## Mg2PtSi (P63/mmc), neutral Mg vacancy, 32-atom cell, from the pure elements
DFT (PBEsol) results
remark: doubtful: it includes the strain energy of another functional's geometry
formation energy: -0.80 eV

## AlCo (P-6m2)
DFT (PBEsol) results
volume: 11.9 Å³ per atom

## CdZnTe<sub>2</sub>(11-20) (R3m), film 8.9 angstroms in thickness
PBE0@PBE results
computed band gap: 3.07 eV

## CaF2-type PtGa<sub>2</sub>, substitutional Au on the Pt site (Au<sub>Pt</sub>), substituted fraction x = 1/8
DFT-LDA results
remark: doubtful: it includes the strain energy of another functional's geometry
substitution energy: 0.87 eV

## layered hexagonal aluminum nitride, neutral interstitial H (H<sub>i</sub>), simulation box of 48 atoms
BLYP+D3 results
computed widest gap near the Fermi level: 2.532 eV
computed gap between filled and empty levels: 0.585 eV
experiment: undoped AlN (phase not stated): band gap = 6.28 eV (5 K, direct, optical absorption)

## SnSiGe<sub>2</sub> (P3m1), neutral Ge-on-Sn antisite (Ge<sub>Sn</sub>) (next to 1 Ge and 3 Si), simulation box of 32 atoms
hybrid DFT (HSE06) results
remark: doubtful: the step to a band edge, which was taken from another method's bands, may not hold here
computed gap between filled and empty levels: 0.000 eV

## NaCuSe (P4/nmm), neutral Cu vacancy, 24-atom cell
DFT (PBEsol) results
computed widest gap near the Fermi level: 0.273 eV
computed gap between filled and empty levels: 0.000 eV

## BeNi, (110) film, about 11 Å thick, with Zn for the outermost Be
optB88-vdW results
work function: 4.71 eV

## Ru2Ni (P-3m1)
AM05 results
formation energy: 0.15 eV per atom

## Cd4SeS2Te (Pmm2)
DFT (PBEsol) results
mean distance from S to its 4 nearest neighbours: 2.547 Å

## orthorhombic bismuth(III) selenide(100) (Pnma), film 11.7 angstroms in thickness
PBE+D3(BJ) results
ionization potential: 5.36 eV

## NbTaTi<sub>2</sub>Si<sub>4</sub> (Pmmm)
revTPSS results
density of states within about 0.4 eV of the Fermi level: 0.499 states/eV per atom

## ZrTiH<sub>4</sub> (C2/m), neutral vacant Ti site (Va<sub>Ti</sub>), simulation box of 24 atoms
DFT (r2SCAN) results
mean outward shift of the defect site's first shell of neighbours: 0.088 Å
largest shift of a host atom: 0.116 Å

## BiSbSe<sub>3</sub> (R3m)
PET-OMat-S+D3(BJ) (machine-learned potential) results
bulk modulus: 39 GPa

## scandium niobate (Pc)
DFT (PBEsol) results
mean distance from Nb to its 7 nearest neighbours: 2.062 Å

## NbSiC<sub>2</sub> (P6<sub>3</sub>mc), substitutional Ga on the Nb site (Ga<sub>Nb</sub>), substituted fraction x = 1/8
DFT-LDA results
substitution energy: 0.40 eV

## Na<sub>4</sub>AgCl<sub>5</sub>(100) (Immm), film 8.0 angstroms in thickness
DFT (PBE) results
mean distance to the nearest neighbour: 2.682 Å
distance between the film's outermost nuclei: 6.337 Å
shortest distance between two atoms: 2.606 Å

## CdI2-type hafnium disulfide, at a (0001) biaxial strain of +3%
PBE+D3(BJ) results
lattice constant a: 3.706 Å
lattice constant c: 5.686 Å
experiment: unstrained HfS2 (P-3m1): a = 3.635, c = 5.856 Å

## In<sub>10</sub>AlGaTe<sub>12</sub>, 2D sheet
DFT-LDA results
remark: doubtful: it includes the strain energy of another functional's geometry
energy of mixing from In5GaTe6 and In5AlTe6 as such sheets: -0.055 meV/atom

## MnNiP(010) (Pnma), film 3.4 angstroms in thickness
DFT (PBE) results
net magnetic moment: 1.06 μB per atom

## KO<sub>3</sub>Br(11-20) (R3m), film 12.1 angstroms in thickness
DFT (PBE) results
computed smallest direct gap: 4.195 eV

## niobium diarsenide(100) (C2/m), film 8.1 angstroms in thickness
DFT-LDA results
density of states within about 0.2 eV of the Fermi level: 0.476 states/eV per atom

## In<sub>3</sub>GaSe<sub>2</sub>S<sub>2</sub> (P3m1), substitutional Sn on the In site (Sn<sub>In</sub>) (next to 1 In and 3 S), substituted fraction x = 1/12
PBE+D3(BJ) results
remark: doubtful
computed widest gap near the Fermi level: 0.271 eV

## molybdenum(001) (Im-3m), film 9.5 angstroms in thickness
DFT (PBEsol) results
remark: doubtful: it includes the strain energy of another functional's geometry
surface energy: 3.54 J/m²
experiment: Mo (bcc, Im-3m): mean surface energy = 2.2 J/m²

## MgCdSSe (P3m1), neutral vacant Se site (Va<sub>Se</sub>), simulation box of 36 atoms
DFT (PBEsol) results
mean outward shift of the defect site's first shell of neighbours: -0.318 Å
largest shift of a host atom: 0.891 Å

## alpha-CdSO4 (Pmn21), (100) surface, 6.6 Å film
PBE+D3(BJ) results
remark: doubtful: it includes the strain energy of another functional's geometry
surface energy: 0.63 J/m²

## Nb<sub>5</sub>VN<sub>3</sub>(010) (Cm), film 18.2 angstroms in thickness
DFT (PBE) results
work function: 3.82 eV

## PdAu, (110) surface slab, slab thickness ca. 10 Å, Miller indices {100} referred to the underlying cubic lattice
DFT (PBEsol) results
remark: doubtful
density of states within about 0.2 eV of the Fermi level: 0.856 states/eV per atom

## face-centered cubic iridium(001), film 13.4 angstroms in thickness
WC results
remark: doubtful: it includes the strain energy of another functional's geometry
surface energy: 3.32 J/m²

## CdMgZn2S2Se2 (P2)
PET-OMat-S (machine-learned potential) results
bulk modulus: 55 GPa

## Pd<sub>3</sub>PtS<sub>4</sub> (Fmmm)
DFT (r2SCAN) results
bulk modulus: 118 GPa

## GaAlN2 (P4/mmm), (110) surface, 4.1 Å film
DFT (PBE) results
ionization potential: 4.38 eV